Computed values

With mBJ, we obtain for Ge3N2O3 [Cmc21] an electron effective mass m* of 0.29 m₀.
With PBE+U, we obtain for orthorhombic Ca2InMnO5 [Ima2] a magnetic moment per atom of 0.44 μ_B/atom.
With PBEsol, we obtain for trigonal HfW2Mo3N6 [P-3m1] (at 2 GPa) an electronic density of states near the Fermi level (within about 0.4 eV) of 0.389 states/eV per atom.
Calculations on monoclinic AgCrWS4 [P2/m] with PBEsol yield an electronic density of states near the Fermi level (within about 0.2 eV) of 0.339 states/eV per atom, a spin polarization near the Fermi level of -24.55 % and a largest local spin magnetic moment μ_spin of 2.077 μB.
With EAM (force field), we obtain for cubic FePtPd2 [F-43m] (remark: without LO-TO splitting) a highest-frequency Γ mode without LO–TO splitting of 200 cm^-1.
Calculations on tetragonal RuCo2MnNi4 [P-4m2] with PET-OMat-S (machine-learned potential) yield a lowest Γ-point phonon frequency excluding acoustic modes (imaginary reported as negative) of 139.3 cm^-1.
Calculations on cubic tungsten monophosphide (WP) [Fm-3m] with r²SCAN yield a formation energy of 0.45 eV per atom.
With MACE-MPA-0 (machine-learned potential), we obtain for tetragonal ordered Hf0.25Zr0.5Ti0.25O2 [I-4] (+2% uniaxial strain along [110]) a strain-induced change in total energy of -1.247 meV per atom and a uniaxial stress (+ tensile, − compressive) of -1.089 GPa.